Simulation summary

BaPtZnIn2 [P4/nmm]
functional: r2SCAN meta-GGA
hyperbolic window width: 0.00 eV
interband ε2 averaged over 800–2500 nm: 32

tetragonal Ba2IrSnN [P4/mmm, tetragonal]
functional: r²SCAN+rVV10
hyperbolic window width: 0.00 eV
interband ε2 averaged over 800–2500 nm: 33

Ni3P [I-4]
functional: r2SCAN meta-GGA
hyperbolic window width: 0.00 eV
interband ε2 averaged over 800–2500 nm: 40

orthorhombic Ho2Ni2In [Cmmm, orthorhombic]
functional: r2SCAN meta-GGA
hyperbolic window width: 0.00 eV
interband ε2 averaged over 800–2500 nm: 35

orthorhombic ordered Ta0.5Nb0.5B2 [Immm, orthorhombic]
functional: r2SCAN meta-GGA
hyperbolic window width: 0.00 eV
interband ε2 averaged over 800–2500 nm: 30

Hf2TaSe6 [C2/m]
functional: r²SCAN+rVV10
hyperbolic window width: 0.45 eV
interband ε2 averaged over 800–2500 nm: 2.3

orthorhombic Mg7Ni2In2 [Immm, orthorhombic]
functional: r2SCAN meta-GGA
hyperbolic window width: 0.00 eV
interband ε2 averaged over 800–2500 nm: 35

monoclinic BaRhPdBi2 [P21/m, monoclinic]
functional: r²SCAN+rVV10
hyperbolic window width: 0.00 eV
interband ε2 averaged over 800–2500 nm: 31

tetragonal SrPtN [P42/mmc, tetragonal]
functional: r2SCAN meta-GGA
hyperbolic window width: 1.23 eV
interband ε2 averaged over 800–2500 nm: 11

rhombohedral Sc4Rh2CuIn [R-3m, rhombohedral]
functional: r2SCAN meta-GGA
hyperbolic window width: 0.00 eV
interband ε2 averaged over 800–2500 nm: 30

monoclinic RhPdGa2 [C2/m, monoclinic]
functional: r2SCAN meta-GGA
hyperbolic window width: 0.00 eV
interband ε2 averaged over 800–2500 nm: 27

orthorhombic Ca4IrZn3 [Pmm2, orthorhombic]
functional: r2SCAN meta-GGA
hyperbolic window width: 0.00 eV
interband ε2 averaged over 800–2500 nm: 31

orthorhombic NiPtGa [Pnma, orthorhombic]
functional: r2SCAN meta-GGA
hyperbolic window width: 0.00 eV
interband ε2 averaged over 800–2500 nm: 39

tetragonal Zr4CuZn [P4/mcc, tetragonal]
functional: r2SCAN meta-GGA
hyperbolic window width: 0.00 eV
interband ε2 averaged over 800–2500 nm: 54

rhombohedral LaRhPd2Ga4 [R-3m, rhombohedral]
functional: r2SCAN meta-GGA
hyperbolic window width: 0.00 eV
interband ε2 averaged over 800–2500 nm: 35

La6As2TeSe3 [C2/m]
functional: r²SCAN+rVV10
hyperbolic window width: 0.00 eV
interband ε2 averaged over 800–2500 nm: 3.9